First-principles data

| compound | symmetry | case | theory | remark | result |
|---|---|---|---|---|---|
| BaPdSnSi$_2$ | I4mm | - | OFR2 | - | density of states within about 0.4 eV of the Fermi level 0.351 states/eV per atom |
| Ti$_3$IrO | I4/mcm | - | DFT-HSE06 | - | density of states within about 0.4 eV of the Fermi level 0.458 states/eV per atom |
| Ni3Ag3Au2In16 | I222 | - | DFT-r2SCAN | - | density of states within about 0.4 eV of the Fermi level 0.402 states/eV per atom; energy of mixing from Ag3AuIn8 and Ni3AuIn8 in the Ibam structure 23.85 meV/atom |
| TiCu$_6$GeSe$_8$ | I$\bar{4}$m2 | phosphorus-on-selenium substitution (PSe) (next to 3 Cu and 1 Ti), substituted fraction x = 1/16 | r²SCAN+SOC | - | density of states within about 0.4 eV of the Fermi level 0.559 states/eV per atom |
| HfCuSn | I4/mmm | Pb substituting for Sn, 1 in 10 | DFT-HSE06 | - | density of states within about 0.4 eV of the Fermi level 0.274 states/eV per atom |
| La$_2$Rh$_3$AlSi$_4$ | P$\bar{4}$m2 | neutral rhodium vacancy (VRh) (5-fold site), 30-site supercell | rev-vdW-DF2 | - | density of states within about 0.4 eV of the Fermi level 0.513 states/eV per atom |
| KCu$_4$S$_3$ | P4/mmm | yttrium-on-potassium substitution (YK), substituted fraction x = 1/4 | DFT-HSE06 | - | density of states within about 0.4 eV of the Fermi level 0.225 states/eV per atom |
| MgRh$_2$Si | P4/mmm | - | mBEEF | - | density of states within about 0.4 eV of the Fermi level 0.341 states/eV per atom |
| SnGe$_5$Si$_8$ | R3m | neutral germanium on the silicon site (GeSi) (site 1 of 8), 42-site supercell | DFT-PBEsol | - | density of states within about 0.4 eV of the Fermi level 0.108 states/eV per atom |
| V5Cr | P63/mmc | neutral V vacancy (12-fold site), 36-atom cell | BEEF-vdW | - | density of states within about 0.4 eV of the Fermi level 0.944 states/eV per atom |
| Mg$_4$Ru$_2$IrAu | C2/m | - | optB88-vdW | doubtful: the average over energy may be far from the value at the Fermi level itself, and can even change the other way | density of states within about 0.4 eV of the Fermi level 0.975 states/eV per atom |
| MgGa$_3$ | I4/mmm | neutral gallium vacancy (VGa) (site 1 of 2), 36-site supercell | BEEF-vdW | - | density of states within about 0.4 eV of the Fermi level 0.383 states/eV per atom |
| CoNi$_2$Ga$_6$ | P$\bar{3}$m1 | neutral helium interstitial (He$_\text{i}$), 36-site supercell | DFT-HSE06 | doubtful: the cell's symmetry or starting geometry may have kept it from a lower structure | density of states within about 0.4 eV of the Fermi level 0.332 states/eV per atom |
| CeNi$_2$Si$_2$ | I4/mmm | neutral cerium on the nickel site (CeNi), 25-site supercell | r²SCAN+rVV10 | - | density of states within about 0.4 eV of the Fermi level 1.173 states/eV per atom |
| Pd$_4$Ag$_3$Cu | C2/m | mercury-on-silver substitution (HgAg) (next to 4 Ag and 8 Pd), substituted fraction x = 1/12 | DFT-HSE06 | - | density of states within about 0.4 eV of the Fermi level 0.322 states/eV per atom |
| Nb$_4$NiAs | P4/mcc | neutral arsenic on the nickel site (AsNi), 24-site supercell | DFT-HSE06 | - | density of states within about 0.4 eV of the Fermi level 0.577 states/eV per atom |
| silver(II) sulphate | P$\bar{1}$ | chlorine-on-sulfur substitution (ClS), substituted fraction x = 1/6 | DFT-PBEsol | - | density of states within about 0.4 eV of the Fermi level 0.316 states/eV per atom |
| tricobalt tetraselenide | I4$_1$/amd | - | vdW-DF3-opt1 | - | density of states within about 0.4 eV of the Fermi level 0.722 states/eV per atom |
| ZrRu$_2$Si$_2$ | I4/mmm | - | DFT-PBEsol | - | density of states within about 0.4 eV of the Fermi level 0.461 states/eV per atom; shear modulus (Hill average) 84.22 GPa; Young's modulus (Hill average) 222.0 GPa; elastic constant C11 306.4 GPa; elastic constant C12 150.6 GPa; elastic constant C13 150.6 GPa |
| Zr$_3$SSe$_3$Te$_2$ | P3m1 | arsenic-on-tellurium substitution (AsTe) (site 1 of 2), substituted fraction x = 1/8 | rVV10 | - | density of states within about 0.4 eV of the Fermi level 0.282 states/eV per atom |
| SrNi$_4$Cu$_8$ | I4/mmm | cobalt-on-copper substitution (CoCu) (9-fold site), 3.12% Co doping | DFT-PBEsol | - | density of states within about 0.4 eV of the Fermi level 0.671 states/eV per atom; spin polarisation near the Fermi level -10.31 %; largest spin moment on one atom 1.476 μB |
| SrCaAuAl | Amm2 | neutral aluminum on the strontium site (AlSr), 24-site supercell | DFT-HSE06 | - | density of states within about 0.4 eV of the Fermi level 0.530 states/eV per atom |
| CaNb$_2$Ir$_2$ | I4/mmm | palladium-on-iridium substitution (PdIr), substituted fraction x = 1/10 | DFT-HSE06 | - | density of states within about 0.4 eV of the Fermi level 0.427 states/eV per atom |
| Y$_6$GaAs$_2$Se$_3$ | C2/m | neutral yttrium vacancy (VY) (next to 2 As, 1 Ga and 3 Se), 36-site supercell | MS-PBEl | - | density of states within about 0.4 eV of the Fermi level 0.284 states/eV per atom |
| BaRhPt2Ga4 | R-3m | neutral Pt vacancy, 32-atom cell | DFT-PBEsol | - | density of states within about 0.4 eV of the Fermi level 0.413 states/eV per atom |
| Hf$_3$Ti$_4$CN$_6$ | R3m | tin-on-titanium substitution (SnTi) (site 3 of 4), 25% Sn doping | DFT (LDA) | - | density of states within about 0.4 eV of the Fermi level 0.304 states/eV per atom |
| Ca5InSi2 | Fmmm | neutral In-on-Si antisite, 32-atom cell | DFT-HSE06 | doubtful: the average over energy may be far from the value at the Fermi level itself, and can even change the other way | density of states within about 0.4 eV of the Fermi level 0.478 states/eV per atom |
| ZnAl | P4/nmm | neutral zinc vacancy (VZn), 32-site supercell | optB88-vdW | doubtful | density of states within about 0.4 eV of the Fermi level 0.356 states/eV per atom |
| HfPd$_2$Cu | P4/mmm | - | DFT-HSE06 | - | density of states within about 0.4 eV of the Fermi level 0.244 states/eV per atom |
| Sc$_5$HfN$_6$ | C2/m | molybdenum-on-scandium substitution (MoSc) (site 1 of 3), substituted fraction x = 1/15 | HISS | - | density of states within about 0.4 eV of the Fermi level 0.103 states/eV per atom |
| Ta3S2 | I4/mmm | W substituting for Ta (10-fold site), 1 in 15 | HSE06+D3(BJ) | - | density of states within about 0.4 eV of the Fermi level 0.396 states/eV per atom |
| YCo$_2$Zn$_{10}$ | C2/m | - | DFT-HSE06 | - | density of states within about 0.4 eV of the Fermi level 0.302 states/eV per atom; spin polarisation near the Fermi level -4.47 %; largest spin moment on one atom 1.879 μB |